First-principles data

According to TASK on r2SCAN geometries, GaP (space group F-43m) doped with O to 1.5×10²¹ cm⁻³ (6.25% substitution of P) (neutral dopants in a periodic supercell, undoped r2SCAN lattice parameters, without SOC) (remark: not checked against measurements) has a theoretical mean energy of the in-gap dopant band (majority spin, VBM = 0) of 1.60 eV, a theoretical E_min − E_VBM for the majority-spin impurity band in the gap of 1.05 eV, a theoretical top of the majority-spin in-gap impurity band relative to the VBM of 1.77 eV, an occupation of the spin-up (majority) impurity band in the bandgap of 91 %, an O contribution to the majority-spin impurity band in the band gap of 9 % and a proportion of the impurity-induced majority-spin gap states on the oxygen atom's nearest neighbours of 39 %.
According to LAK on r2SCAN geometries, InAlP2 (space group P-4m2) in which Ge replaces 6.25% of the Al atoms (6.8×10²⁰ cm⁻³) (ordered alloy, neutral dopants in a periodic supercell, undoped r2SCAN lattice parameters, without SOC) (remark: not checked against measurements) has a theoretical mean energy of the in-gap dopant band (majority spin, VBM = 0) of 1.75 eV, a theoretical E_min − E_VBM for the majority-spin impurity band in the gap of 1.58 eV, a theoretical top of the majority-spin in-gap impurity band relative to the VBM of 1.84 eV, an occupation of the spin-up (majority) impurity band in the bandgap of 100 %, a Ge contribution to the majority-spin impurity band in the band gap of 29 % and a proportion of the impurity-induced majority-spin gap states on the germanium atom's nearest neighbours of 45 %.
According to LAK on r2SCAN+rVV10 geometries, 2H-WSe2 (P63/mmc) with F on 6.25% of the Se sites (2.0×10²¹ cm⁻³) (bulk layered crystal, periodic array of neutral dopants, at the undoped r2SCAN+rVV10 lattice, site symmetry m, no spin-orbit coupling) (remark: not checked against measurements; another form is close in energy, and other methods may prefer it) has a theoretical mean energy of the in-gap dopant band (majority spin, VBM = 0) of 0.13 eV, a theoretical E_min − E_VBM for the majority-spin impurity band in the gap of -0.04 eV, a theoretical top of the majority-spin in-gap impurity band relative to the VBM of 0.27 eV, an occupation of the spin-up (majority) impurity band in the bandgap of 100 %, a F contribution to the majority-spin impurity band in the band gap of 6 % and a proportion of the impurity-induced majority-spin gap states on the fluorine atom's nearest neighbours of 73 %.
According to TASK on r2SCAN geometries, GaP (F-43m) with C on 3.12% of the Ga sites (7.7×10²⁰ cm⁻³) (periodic array of neutral dopants, at the undoped r2SCAN lattice, no spin-orbit coupling) (remark: not checked against measurements) has a theoretical mean energy of the in-gap dopant band (majority spin, VBM = 0) of 1.59 eV, a theoretical E_min − E_VBM for the majority-spin impurity band in the gap of 1.18 eV, a theoretical top of the majority-spin in-gap impurity band relative to the VBM of 1.70 eV, an occupation of the spin-up (majority) impurity band in the bandgap of 75 %, a C contribution to the majority-spin impurity band in the band gap of 20 % and a proportion of the impurity-induced majority-spin gap states on the carbon atom's nearest neighbours of 36 %.
At the HSE06 on r2SCAN geometries level, the P63mc phase of AlN incorporating 3.0×10²¹ S atoms per cm³ in place of 6.25% of its N atoms (neutral dopants in a periodic supercell, undoped r2SCAN lattice parameters, without SOC) (remark: not checked against measurements) shows a theoretical mean energy of the in-gap dopant band (majority spin, VBM = 0) of 3.48 eV, a theoretical E_min − E_VBM for the majority-spin impurity band in the gap of 2.92 eV, a theoretical top of the majority-spin in-gap impurity band relative to the VBM of 3.76 eV, an occupation of the spin-up (majority) impurity band in the bandgap of 100 %, a S contribution to the majority-spin impurity band in the band gap of 1 % and a proportion of the impurity-induced majority-spin gap states on the sulfur atom's nearest neighbours of 38 %.
According to TASK on r2SCAN+rVV10 geometries, 2H-MoSe2 (P63/mmc) with Br on 2.08% of the Se sites (6.7×10²⁰ cm⁻³) (bulk layered crystal, periodic array of neutral dopants, at the undoped r2SCAN+rVV10 lattice, no spin-orbit coupling) (remark: not checked against measurements; its carriers are neither clearly free nor bound) has a theoretical mean energy of the in-gap dopant band (majority spin, VBM = 0) of 1.17 eV, a theoretical E_min − E_VBM for the majority-spin impurity band in the gap of 0.98 eV, a theoretical top of the majority-spin in-gap impurity band relative to the VBM of 1.26 eV, an occupation of the spin-up (majority) impurity band in the bandgap of 48 %, a Br contribution to the majority-spin impurity band in the band gap of 6 % and a proportion of the impurity-induced majority-spin gap states on the bromine atom's nearest neighbours of 59 %.
According to LAK on r2SCAN geometries, bulk Si (Fd-3m) containing Cd_Si defects at a site fraction of 1.56% (7.7×10²⁰ cm⁻³) (neutral dopants in a periodic supercell, undoped r2SCAN lattice parameters, without SOC) (remark: not checked against measurements; its carriers are neither clearly free nor bound; the valence band edge is ill-defined) has a theoretical mean energy of the in-gap dopant band (majority spin, VBM = 0) of 0.11 eV, a theoretical E_min − E_VBM for the majority-spin impurity band in the gap of -0.06 eV, a theoretical top of the majority-spin in-gap impurity band relative to the VBM of 0.31 eV, an occupation of the spin-up (majority) impurity band in the bandgap of 95 %, a Cd contribution to the majority-spin impurity band in the band gap of 15 % and a proportion of the impurity-induced majority-spin gap states on the cadmium atom's nearest neighbours of 25 %.